DFT results

[DFT (r2SCAN)] rock-salt RaSe (Fm-3m): ΔEf = -2.25 eV atom⁻¹
[PET-MAD-S 1.6 (machine-learned potential)] Si5C4Ge (I-4m2, #119): ΔEf = -0.07 eV atom⁻¹
[DFT (r2SCAN)] ScLa3S6 (P3m1, #156): minimum optical phonon frequency ω_min at the Γ point (imaginary modes negative) = 54.45 1/cm, average high-frequency dielectric constant = 6.805, direction-averaged n(0) = 2.609, birefringence Δn (ne − no) = -0.073
[AM05] ScYRb2Se4 (P2/m, #10), +2.4% uniaxial strain along [001], other dimensions held: calculated smallest direct gap = 1.565 eV
[AM05] Al4PAs3 (Pmm2, #25): calculated VBM–CBM gap = 1.26 eV
[DFT (PBEsol)] K2S2O5 (P2_1/m, #11), -1.5% biaxial strain in the (001) plane (remark: without LO-TO splitting): highest phonon wavenumber at q = 0 (without LO–TO splitting) = 1157 1/cm
[DFT (PBEsol)] MgRa2F6 (I4/mmm, #139), on the lattice of Ba2MgF6: static εr = 10.4
[GW (G₀W₀@r2SCAN)] MgS2 (Pa-3, #205), -2% biaxial strain in the (001) plane: calculated VBM–CBM gap = 4.26 eV
[MS1] SnAg2BeS4 (I-42m, #121): electron effective mass = 0.18 m_e
[DFT (r2SCAN)] Al3In2N5 (R-3m, #166), at 2.5 GPa: minimum optical phonon frequency ω_min at the Γ point (imaginary modes negative) = 93.34 1/cm, lattice thermal conductivity at 300 K, averaged over x, y and z = 13.21 W/m-K, phonon thermal conductivity perpendicular to the c-axis at 300 K = 14.65 W/m-K, c-axis lattice thermal conductivity at 300 K = 10.32 W/m-K, isotropic average of the lattice thermal conductivity tensor at 300 K in the absence of isotopic disorder = 13.23 W/m-K
[DFT (LDA)] VZrTa3N5 (P3m1, #156): DOS within ~0.2 eV of EF = 0.244 states/eV per atom
[DFT (LDA)] Mg5O2Te3 (I-4m2): directionally averaged hole effective mass (harmonic mean) = 0.527 m_e
[hybrid DFT (HSE06)] Zn4AsPN6 (Cm, #8), +2% biaxial strain in the (010) plane, other dimensions held: calculated smallest direct gap = 3.611 eV
[hybrid DFT (HSE06)] Ag2B2Te2SSe (C2, #5) (remark: doubtful: the cell and its end members may not have kept one structure): excess enthalpy over a mechanical mixture of C2 Ag2B2S3Se and C2 Ag2B2Te3Se = 4.651 meV per atom
[r2SCAN+rVV10] Ni5SbTe2 (I4/mmm, #139), at 8 GPa (remark: without LO-TO splitting): highest phonon wavenumber at q = 0 (without LO–TO splitting) = 289 1/cm
[DFT (LDA)] BAlAs2 (Pmm2), +3% biaxial strain in the (001) plane, other dimensions held: E(ε) − E(0) = 21.14 meV per atom, average in-plane normal stress (+ tensile, − compressive) = 6.041 GPa
[DFT (r2SCAN)] GaAl2In2P4As (Imm2, #44): ΔEf = -0.53 eV atom⁻¹
[PET-OMAD-S (machine-learned potential)] PtCa3Sr (Pm-3m, #221): B0 = 32 GPa
[optB86b-vdW] TiCsFrCl6 (F-43m, #216): V/N = 29.7 Å³/atom
[SOGGA11] HfTiRh2As2 (P-4m2): V/N = 17.9 Å³/atom
[DFT (PBEsol)] Ga4AlAsBi4 (R3m, #160): DOS within ~0.2 eV of EF = 0.098 states/eV per atom, G_Hill = 22.60 GPa, E_Hill = 58.11 GPa, single-crystal elastic constant C11 = 78.33 GPa, single-crystal elastic constant C12 = 30.73 GPa, single-crystal elastic constant C13 = 25.64 GPa
[r2SCAN+SOC] AlPtZr (P6_3/mmc, #194): ΔEf = -1.03 eV atom⁻¹
[MACE-MPA-0 (machine-learned potential)] SnGe (Cm, #8): V/N = 29.0 Å³/atom
[WC] SiC (P3m1, #156), +3% biaxial strain in the (11-20) plane: minimum optical phonon frequency ω_min at the Γ point (imaginary modes negative) = 160.1 1/cm
[r2SCAN+D3(BJ)] Cu2Se (C2/m), on the lattice of Cu2Te (remark: without LO-TO splitting): highest phonon wavenumber at q = 0 (without LO–TO splitting) = 208 1/cm
[CHGNet 0.3.0 (machine-learned potential)] RuTi5 (Cmmm, #65), +3% uniaxial strain along [100] (remark: without LO-TO splitting): highest phonon wavenumber at q = 0 (without LO–TO splitting) = 191 1/cm
[DFT (r2SCAN)] BiPbO2F (P2_1/m, #11), +1.5% uniaxial strain along [001], other dimensions held: mean nearest-neighbour distance = 2.360 angstrom, minimum first-shell distance around O = 2.273 angstrom, distance from O to its farthest first-shell neighbor = 2.455 angstrom
[DFT (PBEsol)] InY3S6 (R3, #146): ΔEf = -1.71 eV atom⁻¹
[hybrid DFT (HSE06)] TlPtF6 (C2/m, #12): calculated VBM–CBM gap = 0.00 eV
[TPSS] A15 SnTa3, -1% uniaxial strain along [111]: DOS within ~0.2 eV of EF = 1.166 states/eV per atom
[DFT (LDA)] La2Mg3Ba (P4/mmm, #123), -3% uniaxial strain along [110]: calculated VBM–CBM gap = 0.00 eV
[DFT (LDA)] Ga5In3Sb8 (I-4m2, #119): B0 = 51 GPa